Simulation summary

copper (111), 22.6 Å film / PW91 / density of states within about 0.2 eV of the Fermi energy 0.312 states/eV per atom
NbS2 (P42/mnm), (100) surface, 12.0 Å film / GGA-PBEsol / density of states within about 0.2 eV of the Fermi energy 0.729 states/eV per atom
CoNiGeSi3, (11-20) film, about 8 Å thick / GGA-PBEsol / density of states within about 0.2 eV of the Fermi energy 0.432 states/eV per atom
AuCuSn2, (010) film, about 11 Å thick ({0001} on the underlying hexagonal axes), with Si for the outermost Sn / r²SCAN / density of states within about 0.2 eV of the Fermi energy 0.462 states/eV per atom
tetragonal NaMnP (100) (P4/nmm, No. 129), 3.8 Å film / DFT-LDA / density of states within about 0.2 eV of the Fermi energy 0.636 states/eV per atom / spin polarisation in the vicinity of the Fermi level -73.21 % / highest spin magnetic moment among all atomic sites 2.650 Bohr magnetons
CoNi2Al3 (P-3m1), (10-10) surface, 7.0 Å film / r2SCAN+rVV10 / density of states within about 0.2 eV of the Fermi energy 0.554 states/eV per atom
C14 HfAl2 (10-10), 13.5 Å film / r²SCAN / density of states within about 0.2 eV of the Fermi energy 0.381 states/eV per atom
HfZrN (Cmmm), (010) surface, 3.8 Å film / GGA-PBE / density of states within about 0.2 eV of the Fermi energy 0.906 states/eV per atom
rhombohedral TiCrC2 (10-10) (R-3m, No. 166), 3.4 Å film / GGA-PBE (remark: doubtful) / density of states within about 0.2 eV of the Fermi energy 0.866 states/eV per atom
tetragonal CoPtAl2 (P4/mmm, No. 123) / r²SCAN / density of states within about 0.2 eV of the Fermi energy 0.281 states/eV per atom / average Fermi velocity 7.908 10⁵ m/s / spin polarisation in the vicinity of the Fermi level 20.57 % / highest spin magnetic moment among all atomic sites 1.027 Bohr magnetons
monoclinic TiNbGe2Si2 (100) (C2, No. 5), 8.5 Å film / GGA-PBEsol / density of states within about 0.2 eV of the Fermi energy 0.582 states/eV per atom
AuIn2, (110) film, about 9 Å thick, with Li for the outermost Au / GGA-PBEsol / density of states within about 0.2 eV of the Fermi energy 0.496 states/eV per atom
cubic nickel disilicide (111) (Fm-3m, No. 225), 15.7 Å film / GGA-PBEsol / density of states within about 0.2 eV of the Fermi energy 0.329 states/eV per atom
tetragonal TiCrN2 (110) (P4/mmm, No. 123), 4.2 Å film / GGA-PBEsol / density of states within about 0.2 eV of the Fermi energy 0.545 states/eV per atom / spin polarisation in the vicinity of the Fermi level 16.55 % / highest spin magnetic moment among all atomic sites 1.567 Bohr magnetons
orthorhombic ordered W0.5Mo0.5 (100) (Cmmm, No. 65), 9.5 Å film / vdW-DF-cx / density of states within about 0.2 eV of the Fermi energy 1.002 states/eV per atom
CaEu (P-6m2), (11-20) surface, 9.7 Å film / GGA-PBE (remark: doubtful) / density of states within about 0.2 eV of the Fermi energy 1.514 states/eV per atom / spin polarisation in the vicinity of the Fermi level 38.97 %